First-principles data

Crystal & Symmetry & Functional & Result \\
\hline
PdTl2 & I4/mcm & DFT-r2SCAN & smallest principal plasma frequency 4.28 eV; maximum plasma frequency over all directions 5.47 eV; rms Fermi velocity 7.36 10⁵ m/s; resistivity–mean free path product 15.7 10⁻¹⁶ Ω m²; product of bulk resistivity and mean free path along the most favourable axis 14.3 10⁻¹⁶ Ω m²; ρλ along the worst axis 19.5 10⁻¹⁶ Ω m² \\
HfCuSiAs & P4/nmm & DFT-r2SCAN & smallest principal plasma frequency 1.98 eV; maximum plasma frequency over all directions 4.13 eV; rms Fermi velocity 7.26 10⁵ m/s; resistivity–mean free path product 29.8 10⁻¹⁶ Ω m²; product of bulk resistivity and mean free path along the most favourable axis 23.2 10⁻¹⁶ Ω m²; ρλ along the worst axis 70.8 10⁻¹⁶ Ω m² \\
TiBeSi & P63/mmc & DFT-r2SCAN & smallest principal plasma frequency 3.07 eV; maximum plasma frequency over all directions 3.79 eV; rms Fermi velocity 4.80 10⁵ m/s; resistivity–mean free path product 21.9 10⁻¹⁶ Ω m²; product of bulk resistivity and mean free path along the most favourable axis 17.4 10⁻¹⁶ Ω m²; ρλ along the worst axis 25.2 10⁻¹⁶ Ω m² \\
Ba3Pd2Bi2S & P63/mmc & DFT-PBEsol & smallest principal plasma frequency 0.20 eV; maximum plasma frequency over all directions 4.09 eV; rms Fermi velocity 4.79 10⁵ m/s; resistivity–mean free path product 26.1 10⁻¹⁶ Ω m²; product of bulk resistivity and mean free path along the most favourable axis 17.5 10⁻¹⁶ Ω m²; degree of current spin polarization (negative when minority-spin dominated) 0.0 % \\
Zr4P3Te2 & R-3m & DFT-PBEsol & smallest principal plasma frequency 1.14 eV; maximum plasma frequency over all directions 4.00 eV; rms Fermi velocity 4.80 10⁵ m/s; resistivity–mean free path product 23.4 10⁻¹⁶ Ω m²; product of bulk resistivity and mean free path along the most favourable axis 16.6 10⁻¹⁶ Ω m²; ρλ along the worst axis 134.6 10⁻¹⁶ Ω m² \\
BiNbS2 & P63/mmc & DFT-r2SCAN & smallest principal plasma frequency 1.53 eV; maximum plasma frequency over all directions 6.17 eV; rms Fermi velocity 11.95 10⁵ m/s; resistivity–mean free path product 23.4 10⁻¹⁶ Ω m²; product of bulk resistivity and mean free path along the most favourable axis 16.6 10⁻¹⁶ Ω m²; ρλ along the worst axis 138.2 10⁻¹⁶ Ω m² \\
Li3Pd4Pb & P4/mmm & DFT-PBEsol & smallest principal plasma frequency 5.10 eV; maximum plasma frequency over all directions 6.94 eV; rms Fermi velocity 8.40 10⁵ m/s; resistivity–mean free path product 13.1 10⁻¹⁶ Ω m²; product of bulk resistivity and mean free path along the most favourable axis 9.0 10⁻¹⁶ Ω m²; ρλ along the worst axis 17.0 10⁻¹⁶ Ω m² \\
SrIn2 & Imma & DFT-r2SCAN & smallest principal plasma frequency 2.34 eV; maximum plasma frequency over all directions 3.54 eV; rms Fermi velocity 6.00 10⁵ m/s; resistivity–mean free path product 36.2 10⁻¹⁶ Ω m²; product of bulk resistivity and mean free path along the most favourable axis 27.2 10⁻¹⁶ Ω m²; ρλ along the worst axis 52.6 10⁻¹⁶ Ω m² \\